Simulation summary

transition-state theory on rev-vdW-DF2//r2SCAN+rVV10 run on otherwise H-covered Si(110), reaction CH3* + H* → CH4(g) (recombinative desorption) at two top atoms that surface each other across a trough (Si-CH3 and Ge-H), 1.25 nm² cell (remark: r2SCAN+rVV10 missed its lab check on barriers) finished: log10 of the rate constant of crossing the barrier in s⁻¹ (from the start of the path, 400 °C) = -4.4, log10 of the rate constant of crossing the barrier in s⁻¹ (from the start of the path, 600 °C) = -0.4, log10 of the rate constant of crossing the barrier in s⁻¹ (from the start of the path, 800 °C) = 2.1, log10 of the rate constant of crossing the barrier in s⁻¹ (from the start of the path, 1000 °C) = 3.9
transition-state theory on ωB97M-V//r2SCAN+rVV10 run on OH-terminated α-cristobalite SiO2(101), 4.9 single SiOH/nm², reaction O-Hf(OMe)3* + H2O → O-Hf(OH)(OMe)2* + MeOH (co-reactant's ligand exchange; following O-H* + Hf(OMe)4 → O-Hf(OMe)3* + MeOH; the grafted Hf is bonded to one O and one OH of the surface), cell cross-section 1.63 nm² parallel to the surface (remark: r2SCAN+rVV10 missed its lab check on barriers; the products lie above the transition state) finished: log10 of the rate constant of crossing the barrier in s⁻¹ (from the adsorbed state, 100 °C) = 8.1, log10 of the rate constant of crossing the barrier in s⁻¹ (from the adsorbed state, 200 °C) = 9.0, log10 of the rate constant of crossing the barrier in s⁻¹ (from the adsorbed state, 300 °C) = 9.6, log10 of the rate constant of crossing the barrier in s⁻¹ (from the adsorbed state, 400 °C) = 10.0
transition-state theory on r2SCAN+rVV10 run on hydroxylated m-ZrO2(-111) with 4.5 bridging OH groups per nm², reaction O-Zr(NMe2)3* → O-Zr(NMe2)(NMeCH2)* + HNMe2 (hydrogen transfer between ligands; following O-H* + Zr(NMe2)4 → O-Zr(NMe2)3* + HNMe2; the grafted Zr is bonded to two O of the surface), cell cross-section 1.33 nm² parallel to the surface (remark: not checked against measurements; the products lie above the transition state) finished: log10 of the rate constant of crossing the barrier in s⁻¹ (100 °C) = -7.4, log10 of the rate constant of crossing the barrier in s⁻¹ (200 °C) = -3.2, log10 of the rate constant of crossing the barrier in s⁻¹ (300 °C) = -0.4, log10 of the rate constant of crossing the barrier in s⁻¹ (400 °C) = 1.5
transition-state theory on HSE06-D3(BJ)//r2SCAN+rVV10 run on Si0.75Ge0.25(001) 2×1 surface with spectator H adatoms away from the reaction site, its in-plane lattice fixed to that of Si (−1.0% strain), reaction Cl* + H* → HCl(g) (recombinative desorption) at the two atoms of one dimer (Ge-Cl and Ge-H), cell cross-section 2.36 nm² parallel to the surface (remark: r2SCAN+rVV10 missed its lab check on barriers; one random arrangement of the alloy; the products lie above the transition state) finished: log10 of the rate constant of crossing the barrier in s⁻¹ (400 °C) = -0.3, log10 of the rate constant of crossing the barrier in s⁻¹ (600 °C) = 2.8, log10 of the rate constant of crossing the barrier in s⁻¹ (800 °C) = 4.8, log10 of the rate constant of crossing the barrier in s⁻¹ (1000 °C) = 6.1
transition-state theory on rev-vdW-DF2//r2SCAN+rVV10 run on otherwise clean Si(001)-2×1 with one C atom replacing the atom at the nearest equivalent top site not bonded to the site, reaction GeH3* → GeH2* + H* (decomposition of an adsorbed fragment; the group's H moves to a surface Si atom that is three or more bonds from its site, and its Ge atom bonds to a surface Si atom that is bonded to its site) at the two atoms of one dimer (Si-GeH3 and Si-H), cell cross-section 2.36 nm² parallel to the surface (remark: r2SCAN+rVV10 missed its lab check on barriers; a bare dimer is flat rather than buckled in some state; a higher saddle may lie on the way; a spin crossing wasn't calculated; a structure isn't fully relaxed) finished: log10 of the rate constant of crossing the barrier in s⁻¹ (400 °C) = 5.9, log10 of the rate constant of crossing the barrier in s⁻¹ (600 °C) = 7.4, log10 of the rate constant of crossing the barrier in s⁻¹ (800 °C) = 8.3, log10 of the rate constant of crossing the barrier in s⁻¹ (1000 °C) = 8.9
transition-state theory on r2SCAN+rVV10 run on Si(100)-(2×1), with one H on each dimer atom, reaction Si-H* + Hf(MeCp)2Me(OMe) → Si-Hf(MeCp)2(OMe)* + CH4 (ligand exchange on a hydrogen-ended surface), 1.18 nm² cell (remark: not checked against measurements) finished: log10 of the rate constant of crossing the barrier in s⁻¹ (from the adsorbed state, 100 °C) = -4.0, log10 of the rate constant of crossing the barrier in s⁻¹ (from the adsorbed state, 200 °C) = -0.4, log10 of the rate constant of crossing the barrier in s⁻¹ (from the adsorbed state, 300 °C) = 2.0, log10 of the rate constant of crossing the barrier in s⁻¹ (from the adsorbed state, 400 °C) = 3.7
transition-state theory on r2SCAN+rVV10 run on a-InGaZnO4 surface, OH coverage 6.9 nm⁻², reaction O-H* + O-SiCl3* → (O)2SiCl2* + HCl (later ligand exchange; following O-H* + SiCl4 → O-SiCl3* + HCl; the grafted Si is bonded to one O of the surface), cell cross-section 1.16 nm² parallel to the surface (remark: this method missed its lab check on barriers; may be largely strain; one patch of a glass that a learned potential made) finished: log10 of the rate constant of crossing the barrier in s⁻¹ (100 °C) = 4.2, log10 of the rate constant of crossing the barrier in s⁻¹ (200 °C) = 5.6, log10 of the rate constant of crossing the barrier in s⁻¹ (300 °C) = 6.5, log10 of the rate constant of crossing the barrier in s⁻¹ (400 °C) = 7.2
transition-state theory on rev-vdW-DF2//r2SCAN+rVV10 run on AlN(10-10) surface without adsorbates, reaction Sc (adatom) + Al (top layer) → Sc (top layer) + Al (adatom) (an adatom's exchange into the top layer), cell cross-section 1.23 nm² parallel to the surface (remark: not checked against measurements) finished: log10 of the rate constant of crossing the barrier in s⁻¹ (1100 °C) = 7.6, log10 of the rate constant of crossing the barrier in s⁻¹ (1350 °C) = 8.5, log10 of the rate constant of crossing the barrier in s⁻¹ (1600 °C) = 9.1
transition-state theory on rev-vdW-DF2//r2SCAN+rVV10 run on otherwise H-covered Ge(001)-2×1, strained by +1.5% in its plane, reaction Cl* + H* → HCl(g) (recombinative desorption) with one atom from each of two neighbouring top atoms that aren't dimerised (GeH-Cl and GeH-H), 2.64 nm² cell (remark: r2SCAN+rVV10 missed its lab check on barriers; a lower path may exist) finished: log10 of the rate constant of crossing the barrier in s⁻¹ (300 °C) = -1.0, log10 of the rate constant of crossing the barrier in s⁻¹ (400 °C) = 1.1, log10 of the rate constant of crossing the barrier in s⁻¹ (500 °C) = 2.7
transition-state theory on ωB97M-V//r2SCAN+rVV10 run on β-Si3N4(0001) terminated with 6.0 NH2 and 6.0 NH groups per nm², reaction N-Si(SiCl3)Cl2* + NH3 → N-Si(SiCl3)Cl(NH2)* + HCl (co-reactant's ligand exchange; following N-H* + Si2Cl6 → N-Si(SiCl3)Cl2* + HCl; the grafted Si is bonded to one NH of the surface; SiCl3 = trichlorosilyl), cell cross-section 1.50 nm² parallel to the surface (remark: r2SCAN+rVV10 missed its lab check on barriers; the products lie above the transition state; the saddle may be that of another motion) finished: log10 of the rate constant of crossing the barrier in s⁻¹ (from the adsorbed state, 300 °C) = 9.0, log10 of the rate constant of crossing the barrier in s⁻¹ (from the adsorbed state, 400 °C) = 9.9
transition-state theory on r2SCAN+rVV10 run on otherwise clean Si(001)-2×1 with one Sn atom replacing the atom at the nearest equivalent top site not bonded to the site, reaction H* + H* → H2(g) (recombinative desorption) at the two atoms of one dimer (Si-H and Si-H), cell cross-section 2.36 nm² parallel to the surface (remark: this method missed its lab check on barriers) finished: log10 of the rate constant of crossing the barrier in s⁻¹ (400 °C) = -4.4, log10 of the rate constant of crossing the barrier in s⁻¹ (600 °C) = -0.3, log10 of the rate constant of crossing the barrier in s⁻¹ (800 °C) = 2.3, log10 of the rate constant of crossing the barrier in s⁻¹ (1000 °C) = 4.1
transition-state theory on r2SCAN+rVV10 run on Ti(0001) with a terrace F coverage of 3.4 nm⁻², etch step *TiF3 + *F → TiF4(g) (the Ti is an adatom, and takes F from the terrace), simulation cell with a 1.19 nm² cross-section parallel to the surface (remark: not checked against measurements; a higher saddle may lie on the way; r2SCAN+rVV10's magnetism here may be an artefact; the products lie above the transition state) finished: log10 of the rate constant of crossing the barrier in s⁻¹ (25 °C) = 3.9, log10 of the rate constant of crossing the barrier in s⁻¹ (250 °C) = 7.9, log10 of the rate constant of crossing the barrier in s⁻¹ (600 °C) = 10.0
transition-state theory on RPBE//r2SCAN+rVV10 run on W(110) with a terrace F coverage of 0.9 nm⁻², etch step *WF2 + *F → WF3(g) (the W is an adatom, and takes F from the terrace), simulation cell with a 1.13 nm² cross-section parallel to the surface (remark: not checked against measurements; a higher saddle may lie on the way; the products lie above the transition state) finished: log10 of the rate constant of crossing the barrier in s⁻¹ (25 °C) = 5.2, log10 of the rate constant of crossing the barrier in s⁻¹ (250 °C) = 8.6, log10 of the rate constant of crossing the barrier in s⁻¹ (600 °C) = 10.4
transition-state theory on rev-vdW-DF2//r2SCAN+rVV10 run on monoclinic HfO2(-111) ALD starting surface with 2.3 terminal hydroxyls and 2.3 bridging hydroxyls (OH) per nm², reaction O-H* + Ru(EtCp)2 → O-Ru(EtCp)* + EtCpH (first ligand exchange), cell cross-section 1.31 nm² parallel to the surface (remark: r2SCAN+rVV10 missed its lab check on barriers; the products lie above the transition state; the reference surface relaxed to a lower form) finished: log10 of the rate constant of crossing the barrier in s⁻¹ (from the adsorbed state, 100 °C) = -11.4, log10 of the rate constant of crossing the barrier in s⁻¹ (from the adsorbed state, 200 °C) = -6.3, log10 of the rate constant of crossing the barrier in s⁻¹ (from the adsorbed state, 300 °C) = -2.9, log10 of the rate constant of crossing the barrier in s⁻¹ (from the adsorbed state, 400 °C) = -0.6